Computed values

r2SCAN predicts that BaMgO2 in P4/mmm, no. 123 has a mean atomic volume of 16.7 Å3/atom.
Stillinger-Weber (force field) predicts that Hg2Zn2SeS3 in C2, no. 5 has a K_0 of 72 GPa.
PBEsol gives Sc2MnAuC in P4/mmm (at 6 GPa) (remark: not the ground state) a lowest zone-center optical phonon frequency (negative if imaginary) of 103.3 cm⁻¹.
EAM (force field) gives Mo2PtAg in Pmm2, no. 25 a G_VRH of 31.95 GPa, an E_VRH of 89.01 GPa, a Hill-averaged Poisson ratio of 0.393, a longitudinal sound velocity v_l (polycrystalline) of 3.836 km s⁻¹, a polycrystalline shear wave velocity of 1.611 km s⁻¹ and a Debye temperature derived from elastic moduli of 212.2 K.
HSE06 gives Mg2Y2Cu2AsP3 in Cm, no. 8 a mean atomic volume of 19.4 Å3/atom.
HISS predicts that B4N2PAs in P3m1 (at 6 GPa) has a mean atomic volume of 8.8 Å3/atom.
PBEsol gives Ba2NF in R-3m (+0.8% biaxial strain in the (0001) plane) a calculated minimum direct band gap of 0.880 eV.
MACE-MPA-0 (machine-learned potential) gives NaVNiAs2 in I-4m2, no. 119 a ΔE_f of -0.41 eV atom⁻¹.